Simulation summary

complex of Ta(CH3)3I2 with Al(CH3)2I formed when Ta(CH3)2I3 and Al(CH3)3 exchange ligands in the gas phase, spin multiplicity 1 / ωB97X-D3(BJ) / interatomic distance R(Ta-I) for the bond cleaved during the reaction: 2.99 Å / Ta-I MBO (bond broken on reaction): 0.57 / interatomic distance R(Al-C) for the bond cleaved during the reaction: 3.77 Å / Al-C MBO (bond broken on reaction): 0.00 / Ta–C separation for the bond created by the reaction: 2.15 Å / Ta-C Mayer bond order (bond formed by the reaction): 1.17
intermediate minimum on the potential energy surface for the gas-phase ligand exchange TaHI4 + BH3 → TaH2I3 + BH2I, singlet state, after bond formation but before bond cleavage / ωB97X-D3(BJ) / interatomic distance R(Ta-I) for the bond cleaved during the reaction: 2.85 Å / Ta-I MBO (bond broken on reaction): 0.58 / interatomic distance R(B-H) for the bond cleaved during the reaction: 1.27 Å / B-H MBO (bond broken on reaction): 0.60 / Ta–H separation for the bond created by the reaction: 1.96 Å / Ta-H Mayer bond order (bond formed by the reaction): 0.33